Computed values

| crystal | symmetry | system | method | remark | result |
|---|---|---|---|---|---|
| PtHfMg | P4/nmm | - | r2SCAN | - | quadrupole coupling size (Hf) 420 MHz; highest NQR line (Hf) 90.0 MHz; field gradient Vzz (Pt) -6.24 ×10²¹ V/m²; field gradient's asymmetry (Pt) 0.00 |
| Ta2SnO6 | C2/c | interstitial Ta | r²SCAN with HSE06 band edges | - | unpaired electrons (charge +1) 0.00 |
| Cs6Au2I3Br | C2/m | - | r²SCAN+rVV10 | - | field gradient Vzz (Au) -1.26 ×10²¹ V/m²; field gradient's asymmetry (Au) 0.00; quadrupole coupling size (Au) 16.6 MHz; highest NQR line (Au) 8.32 MHz |
| Pt6NiHf | P4/mmm | - | r2SCAN | - | field gradient Vzz (Hf) -4.24 ×10²¹ V/m²; quadrupole coupling size (Hf) 346 MHz; highest NQR line (Hf) 74.1 MHz |
| Sn3Te2Cl2 | C2/m | - | r²SCAN+rVV10 shifted to the HSE06 gap | - | direct absorption at 589 nm 28 per μm |
| Cd5TeS4 | I-4m2 | - | HSE06 with spin–orbit coupling | - | undoped carriers of each sign (600 K) 1.6e+14 per cm³ |
| PdNb2S6 | C2/m | - | r²SCAN with spin–orbit coupling | The undoped crystal's own electrons and holes change the coefficient by 10 μV/K or more up to 10²⁰ per cm³ at 300 K, up to 10²⁰ at 600 K and up to 10²¹ at 900 K, and the second set's often at heavier doping and lower temperature too. Those values, of which some even have their sign reversed, hang on the overlap, and on giving electrons and holes the same relaxation time. r2SCAN can close a real gap. HSE06 gives these bands a gap of 0.01 eV | undoped Seebeck coefficient (second, 300 K) -4 μV/K |
| cubic BP(100)/anti-Ruddlesden-Popper Na4OI2(001) interface | - | - | r²SCAN+rVV10 with HSE06 band edges | - | valence offset (film less substrate) 0.40 eV; conduction offset (film less substrate) -1.38 eV |
| rutile SnO2 | P42/mnm | Si on Sn's site, in the growth that favours it most | r²SCAN with HSE06 band edges | - | formation energy with Fermi level at valence band top (charge +1) 1.12 eV |
| Ga2InN3 | Cmc21 | interstitial N | r²SCAN with HSE06 band edges | further charges may be stable | transition level above valence band (+3/+2) 0.11 eV; transition level above valence band (+2/+1) 0.48 eV |
| C20H26N4O6S2 | P-1 | - | r²SCAN+rVV10 shifted to the HSE06 gap | - | Abbe number 6.9 |
| Sc6AuO12 | R-3 | 197Au nuclear gamma resonance (NGR) spectrum | r2SCAN | - | quadrupole splitting (Au) 0.60 mm/s; field gradient Vzz (Au) 5.66 ×10²¹ V/m²; field gradient's asymmetry (Au) 0.00 |
| Au2P2S6 | C2/m | 197Au nuclear gamma resonance (NGR) spectrum | r²SCAN+rVV10 | - | quadrupole splitting (Au) 1.50 mm/s; field gradient Vzz (Au) 14.1 ×10²¹ V/m²; field gradient's asymmetry (Au) 0.19 |
| In2PtPd8 | C2/m | - | r2SCAN | - | field gradient Vzz (Pt) -4.01 ×10²¹ V/m²; field gradient's asymmetry (Pt) 0.26 |
| double perovskite barium indium tantalate | - | In vacancy defect | r²SCAN with HSE06 band edges | - | unpaired electrons (charge 0) 1; unpaired electrons (charge -1) 0.00 |
| Pb(111) on top of Sn-terminated Zr2SnC(0001) | - | - | r²SCAN+rVV10 | the work of adhesion missed its lab check | spacing 3.05 Å |